compound & space group & case & theory & remark & workfunction [eV] & measured \\
\hline
GaSe (gallium selenide) & - & Cl substitutional on Se (ClSe) in a sheet, 1 in 18 & DFT (PBEsol) & doubtful & 3.78 & - \\
BiRh$_2$La$_2$ & - & (100)-cut slab, about 8 Å thick (on the ordered crystal's own axes), with Ce for the outermost La & DFT (PBEsol) & - & 2.92 & - \\
BaIrO5 & P-1 & (010) surface, 11.6 Å film & r2SCAN+D3(BJ) & - & 5.14 & - \\
TiNbO4 & Pmma & (100) surface, 7.8 Å film & N12 & - & 3.86 & - \\
SnPt$_8$ & I4/mmm & (110) surface plane, 11.8 Å film & r2SCAN+D3(BJ)+SOC & - & 5.49 & - \\
TaHf$_2$Se$_3$Te$_3$ & Cm & 2D sheet, 1 layer & HSE06+D3(BJ) & - & 4.72 & - \\
Ru$_5$Y$_6$Mg & Immm & (001) surface plane, 21.6 Å film & mBEEF & - & 3.47 & - \\
Co$_3$Ta & I4/mmm & (100) surface plane, 7.2 Å film & DFT (PBEsol) & - & 4.69 & - \\
AuZr$_2$Ge$_2$ & P4/mbm & (100) surface plane, 10.2 Å film & r2SCAN+SOC & - & 3.59 & - \\
Ti$_2$CO & I4$_1$/amd & (110) surface plane, 4.5 Å film & SCAN+rVV10 & - & 3.29 & - \\
SnNiSb & Pmn2$_1$ & (100) surface plane, 10.3 Å film & DFT (PBEsol) & - & 4.38 & - \\
TbIr2Ge2 & P4/nmm & (100) surface, 8.3 Å film & DFT (PBEsol) & - & 4.28 & - \\
Pd & Fm-3m & (311) surface, 10.5 Å film & r2SCAN meta-GGA & - & 4.87 & Pd (Fm-3m): work function = 5.12 eV (given as minus the chemical potential of the bulk metal) \\
MgScNi & Cmcm & (001) surface, 3.8 Å film & r2SCAN+rVV10 & - & 3.59 & - \\
Mg3YSc3 & - & (0001) film, about 13 Å thick (on the ordered crystal's own axes), with In for the outermost Mg & r2SCAN meta-GGA & - & 3.59 & - \\
InPdPtLa & R3m & (11-20) surface plane, 6.9 Å film & DFT (PBEsol) & - & 3.68 & - \\
BiZnMg & - & Pb substitutional on Bi (PbBi) in a sheet, 1 in 8 & DFT (PBEsol) & doubtful & 3.94 & - \\
IrSr$_2$N$_2$ & I4/mmm & (001) surface plane, 6.2 Å film & r2SCAN+SOC & - & 1.38 & - \\
Zn$_3$PtY$_3$Si$_2$ & - & (10-10)-cut slab, about 12 Å thick (on the ordered crystal's own axes), with Lu for the outermost Y & HSE12 & - & 3.21 & - \\
SnAgSc & P-6m2 & (11-20) surface plane, 11.7 Å film & WC & - & 4.27 & - \\
GaAu$_2$Zr & - & (110)-cut slab, about 9 Å thick, with Pd for the outermost Au & HSE06 hybrid DFT & - & 3.94 & - \\
Ta6Cr5Mn & Immm & (001) surface, 19.4 Å film & HSE06 hybrid DFT & - & 4.89 & - \\
In$_3$RhIr$_2$Mg$_3$ & P-62m & (10-10) surface plane, 6.6 Å film & DFT-LDA & - & 4.39 & - \\
PtIr$_5$ & Cmmm & (100) surface plane, 7.7 Å film & MS0 & - & 5.73 & - \\